optB88-vdW//rev-vdW-DF2 predicts that the reaction MoH2Cp2* → MoH2(cyclo[CCHCHCHCH])(Cp)* + H* on Mo(321) precovered with 6.6 CO per nm² (lateral cell area: 1.67 nm²) (remark: the same calculation in rev-vdW-DF2 missed its lab check on clean surfaces' barriers; the barrier may be too low, as DFT didn't follow the whole path; DFT didn't follow the whole path) has a TS energy vs. gas-phase reactant of -2.78 eV.